First-principles data

When SiI4 adsorbed on Ru(0001), with a quarter layer of O in hcp hollows (2×2) (coverage 0.99 per nm², intact) is calculated with r²SCAN+rVV10 (remark: at best metastable, as a reacted form is lower in r2SCAN+rVV10), the shortest bond from adsorbate I to surface Ru is 2.76 Å, the shortest bond from adsorbate Si to surface O is 1.68 Å and the largest change in I-Si bond length on adsorption is 0.260 Å.